First-principles data

At the r2SCAN+rVV10 level, a freestanding Hf$_{0.5}$Zr$_{0.5}$O$_{2}$ membrane with (112) faces and 8 cation layers, derived from the tetragonal P42/nmc polymorph (indices in the a, b, c = 3.6, 3.6, 5.2 Å setting, Hf/Zr alternating plane by plane, after adsorption of 1 H$_{2}$O per side per 37 Å² cell) (remark: not checked against measurements; it may have no barrier to the lower form; sensitive to the arrangement of H; only metastable; the k-mesh can miss a band edge) shows an IP (surface with the higher vacuum level) of 7.57 eV, an ionisation energy on the lower-vacuum-level side of 7.35 eV, an electron affinity χ on the side with the higher vacuum level of 3.15 eV, an electron affinity of the surface with the lower vacuum level of 2.93 eV and a calculated VBM–CBM gap (counting any surface states) of 4.4 eV.

At the PBEsol on rescaled r2SCAN geometries level, brittle cleavage parallel to the (100) crystallographic plane of elemental rhodium [Fm-3m] (interlayer spacing 1.90 Å at the cleavage plane) (remark: not checked against measurements) shows an ideal work of separation to form two surfaces relaxed with (1×1) periodicity of 5.69 J/m^2, an unrelaxed cleavage energy (total for both faces) of 5.82 J/m^2 and a σ$_{max}$ of the rigid traction–separation curve (estimated at the r²SCAN peak position) of 39.4 GPa.

According to HISS, Ga on Zn's site next to a vacancy of O in InGaZnO4 [P2/m] (with its cations ordered, on the O site with 3 In + 1 Zn neighbours at a mean 2.12 Å, net spin 0 μB at charge +3 and 1 μB at charge +2) (remark: one charge is never the lowest (negative U); the pair isn't bound at some charges; such barriers missed their lab check, and real ones can be far lower) has an E$_{b}$,p (classical, CC diagram, q = +2 before capture) of 0.98 eV.

According to r2SCAN+rVV10 on rescaled rev-vdW-DF2 geometries, Pt in place of one Si atom 2.5 Å below the Ni/Si-terminated NiSi(111) surface (axes b < a < c) (remark: the same calculation in rev-vdW-DF2 missed its lab check on pure metals) has a substitution energy of Pt for Si relative to bulk Pt and bulk Si of 1.12 eV and a solute segregation energy (zero at the corresponding site 4.9 Å deep, negative where this site is more stable) of -0.37 eV.

According to r²SCAN, substitutional Ag on Al sites at the Σ3 (112)[1-10] STGB in CsCl-structured RuAl (number of solute atoms per unit GB area = 1.15 nm⁻²) (remark: a lower, rearranged form isn't counted) has a shortest silver-aluminum distance of 2.55 Å, a shortest silver-ruthenium distance of 2.63 Å, a Bader charge on the silver solute of -0.40 e and an expansion normal to the boundary relative to the clean boundary of 0.01 Å.

At the r²SCAN level, Au on Si's site in beta-Si3N4 [P63/m] (net spin 2 μB at charge +1 and 1 μB at charge 0) (remark: the spin is unsure; such values missed their lab check) shows an effective phonon energy at charge +1, +1/0 configuration coordinate of 37 meV, a ΔE$_{rel}$ at q = 0, initial geometry q = +1 of 0.42 eV, a Huang–Rhys factor in charge state 0, starting from the geometry of charge state +1 of 6.5, an effective phonon energy at charge 0, +1/0 configuration coordinate of 43 meV and an emission linewidth at 0 K for electron capture by the +1 charge state of 0.45 eV.

At the rev-vdW-DF2 level, an adatom of Ti on free-standing monolayer GaS (remark: not checked against measurements) shows a binding energy of the free neutral atom to the sheet (positive if bound) of 3.47 eV.

According to r2SCAN+rVV10, AlMe2Cl adsorbed on hydroxylated β-Ga2O3(010), with 5.8 terminal OH and 5.8 bridging OH per nm² (molecularly adsorbed at 0.73 per nm²) (remark: not checked against measurements) has a binding energy relative to ½ (Me2AlCl)2 in the gas phase (negative = more stable than the free molecule) of -1.32 eV.

At the HSE06 on r2SCAN geometries level, InGaZnO4 (R3m) with Ge on 11.1% of the Ga sites (1.4×10²¹ cm⁻³) (crystal with Ga and Zn in separate layers, periodic array of neutral dopants, at the undoped r2SCAN lattice, no spin-orbit coupling) (remark: not checked against measurements) shows a dopant scattering strength for electrons 1.51 eV from the band edge at scattering vector 0.73 Å⁻¹, as rms matrix element times cell volume of 59 eV Å³.

At the PBE0-D3(BJ)//ωB97X-D3(BJ) level, GaO(g) + e⁻ → Ga⁻(g) + O(g) (remark: not checked against measurements; an atom's spin-orbit lowering may be too small) shows a reaction threshold energy from thermochemistry at 0 K of 3.70 eV.

According to optB88-vdW//rev-vdW-DF2, CH$_{3}$C(C)C(CH$_{2}$)CH$_{3}$ adsorbed at the Ru/Si-terminated (110) face of CsCl-type RuSi (remark: the same calculation in rev-vdW-DF2 missed its lab check) has a ΔE$_{form}$ (ref. CH$_{4}$(g) and H$_{2}$(g)) of 5.32 eV.

According to ωB97M-V//r2SCAN+rVV10, the reaction [C4H7O2]* + Mo(CO)6 → [C4H7O2]Mo(CO)5* + CO at a full inhibitor layer of butanoic acid (bound by nPrCOOH + OH* → C4H7O2* + H2O; 3.4 per nm²) on amorphous SiO2 with 4.1 OH per nm² (1.45 nm² cell) (remark: not checked against measurements; an unconfirmed saddle; one patch of a glass that a learned potential made; the slab has a lower form) has a ΔE‡ relative to the separated reactants of 0.33 eV and an activation energy E$_{a}$ referenced to the adsorbed state of 0.92 eV.

According to PBE0-D3(BJ)//ωB97X-D3(BJ), the gas-phase dissociative ionization e⁻ + FeCpH → FeH⁺ + Cp + 2 e⁻ (remark: not checked against measurements) has a reaction threshold energy from thermochemistry at 0 K of 11.15 eV.

At the HSE06-D3(BJ)//r2SCAN+rVV10 level, the ligand transfer F* + HCl → Cl* + HF, which hands Cl to a top Sc atom (originally bonded to 5 F) on ScF$_{3}$(100) at its fivefold site (A = 1.62 nm² per surface cell) (remark: not checked against measurements) shows an energy of reaction between the separated reactants and the separated products of 0.04 eV, an energy of reaction from the isolated reactants to the adsorbed products, without desorption of -0.48 eV and an energy change on desorption of the gaseous product of 0.52 eV.

At the HSE06 on r2SCAN+rVV10 geometries level, polar o-Hf$_{0.5}$Zr$_{0.5}$O$_{2}$ with 6.25% of the cations replaced by Ge ((111) thin film, in-plane biaxial strain +2%, one Hf$_{15}$Zr$_{15}$Ge$_{2}$O$_{64}$ quasirandom supercell, homogeneous ferroelectric switching along the Pbcm path in which O²⁻ penetrates the cation planes) (remark: not checked against measurements) shows a barrier height for polarization switching of 227.9 meV per formula unit.

According to harmonic transition-state theory on optB88-vdW//rev-vdW-DF2, the reaction TaCp(CO)2* → TaCp(CO)* + CO* on Si-terminated TaSi2(10-12) (remark: the same calculation in rev-vdW-DF2 missed its lab check on barriers; the surface itself rearranges; the barrier may be too low, as DFT didn't follow the whole path) has a log10 of the forward rate constant in s⁻¹ at 200 °C of 7.2, a log10 of the forward rate constant in s⁻¹ at 300 °C of 8.3, a log10 of the forward rate constant in s⁻¹ at 400 °C of 9.1 and a log₁₀(k_−1/s⁻¹), reverse step, per site with θ = 1 for each reacting adsorbate, T = 300 °C of 3.8.

At the r²SCAN level, Cl diffusion in the Mo bulk (remark: this method missed its lab check) shows an activation energy for diffusion (including any defect formation energy) of 3.07 eV.

According to ωB97M-V/SMD//B3LYP-D4, the first transition state in the aqueous cleavage of the Si-O bond of Si(OSiH3)2(OH)-OSiH3 (a cluster model of SiO2) by NH3 (3 further explicit waters, etchant at 1 mol/L, associative path; at this point: Si-N forms) has a Si-O WBO (bond to leaving group) of 0.70, an IAO charge on the central Si atom of 1.89 e, a partial charge on the leaving oxygen from intrinsic atomic orbital analysis of -1.01 e and a Wiberg bond index (WBI) for the incipient Si–N bond of 0.18.

According to LDA + Kubo-Greenwood on PBEsol geometries, amorphous Ta45Si30N25 (melt-quenched, atoms at rest) (remark: the same calculation in r2SCAN missed its lab check on glasses; a learned potential made the glass) has a residual resistivity of 215 micro-ohm cm.

According to RPBE on r2SCAN geometries, one impact of a neutral 35 eV Ar atom on fluorinated m-HfO$_{2}$(-111) (18.3 F/nm²) (incident along the normal, aimed at a point 0.1 Å from the middle of the widest gap between the top atoms, on a line that passes 1.73 Å from F 1.0 Å above the top and 1.85 Å from F 0.3 Å above the top, slab at 0 K) (remark: not checked against measurements; one trajectory, not a mean; too near zero to tell its sign) has a residual energy change ΔE (relaxed slab and departed species at rest minus unperturbed slab and free projectile) of -0.09 eV.

At the rev-vdW-DF2 level, the band of the antisymmetric Si-C stretch of CH3 bonded to Si (mixed with the rock of CH3 bonded to Si; one mode per cell) at the reacting site after the step O-H* + SiMe3(NMe2) → O-SiMe3* + HNMe2 on hydroxylated wurtzite ZnO(0001) slab carrying 5.6 bridging OH groups per square nanometer (A$_{cell}$ = 1.1 nm²) (remark: not checked against measurements; the slab has an unscreened polarization field; the product may have lower forms) shows an IR band intensity per simulation cell (electric field along the surface normal) of 0.3 km/mol.

According to scalar-relativistic ωB97M-V, a pair of neutral Si and Cl atoms in vacuum (head-on approach along the lowest potential curve found, at the stated c.m. energy) (remark: not checked against measurements) has a distance of closest approach r$_{0}$ at E = 1000 eV of 0.4221 Å and a distance of closest approach r$_{0}$ at E = 3000 eV of 0.2564 Å.

At the r²SCAN level, an In atom (bonded to 5 O and 1 H; to 6 O without the defect; 2.25 Å from the defect) at an O vacancy holding one H (charge -1; as H on metal; the missing O was bonded to 3 In and 1 Ga; nearest metals Ga at 1.6 Å, In at 2.3 Å, In at 2.6 Å, In at 3.0 Å and In at 3.6 Å) in a-In-Ga-O (cation ratio In:Ga = 3:1) (remark: not checked against measurements; a learned potential made the glass; it may ionize in a larger cell; metals trap two of the electrons, and in HSE06 such forms are almost never as stable as charge +1; without the cell's charged background, about 0.2 eV higher per unit of positive charge; with the core hole its sign may differ) shows an In 1s binding energy shift in the initial-state approximation, relative to the In mean in the pristine film of 0.08 eV and an initial-state ΔBE(In 1s) vs. the same atom without the defect of -0.20 eV.

At the PBE0-D3(BJ)//ωB97X-D3(BJ) level, gaseous FeCl (name: iron monochloride) (remark: the quartet is spin-contaminated, so the true gap may differ much; a ground state's spin is unsure) shows an electronic spin-state splitting E$_{quartet}$ − E$_{sextet}$ of 0.19 eV.